{"compound": "B2 RuAl", "space_group": "Pm-3m", "method": "DFT (PBEsol)", "average DOS within approximately ±0.2 eV of the Fermi level [states/eV per atom]": 0.785, "average vF [10⁵ m/s]": 5.625}
{"compound": "ScInAlN3", "space_group": "Cm", "system": "(001) in-plane biaxial strain of -2.4%", "method": "DFT (PBEsol)", "E(ε) − E(0) [meV atom⁻¹]": 12.68, "⟨σ∥⟩ (tension positive) [GPa]": -6.527}
{"compound": "rock-salt CsBr", "space_group": "Fm-3m", "method": "PBE+D4", "volume per atom [Å³ per atom]": 49}
{"compound": "NaInPI", "space_group": "R3m", "method": "PET-OMat-S (machine-learned potential)", "remark": "without LO-TO splitting", "highest phonon wavenumber at q = 0 (without LO–TO splitting) [1/cm]": 262}